Computed values

Task: estimate the EAM (force field) result for monoclinic CuZr (Cm) ((001) in-plane biaxial strain of +1%) (remark: doubtful: it relaxed to a cell whose proportions differ from the given one's by over 8%).
Answer: volume 18 Å³/atom

Q: What does DFT-LDA give for rhombohedral ordered HgS₀.₂Te₀.₈ (R3m)?
A: The calculated band gap is 0.0 eV.

Q: What does MS2 give for an isolated sheet of ScSbSe₂Te?
A: The calculated smallest direct gap is 0.666 eV.

Q: What does PBEsol+D3(BJ) give for rhombohedral ordered ZnS₀.₆Te₀.₄ (R3m) (remark: doubtful: it includes the strain energy of another functional's geometry)?
A: The energy of formation is -0.5 eV/atom.